HgBe₃S₂Te₂ [Cm, monoclinic] by DFT (PBEsol) -> mean distance from the Be site to its first shell of neighbours 2.143 Å